Calculated properties

Formula  Case  Method  Remark  Classical (Franck-Condon) emission energy for radiative electron capture at charge +2 [eV]  Vertical optical ionization energy, electron to the conduction band, initial charge state +1 [eV]  Vertical photoluminescence energy for hole capture at charge +1 [eV]  Vertical absorption energy for exciting a valence band electron to the defect at charge +2 [eV]
Ge  pair made of substitutional S and substitutional Sn, spin magnetic moments of 0 and 1 μB in charge states +2 and +1, respectively  HISS  such values missed their lab check  0.49  0.57  0.50  0.57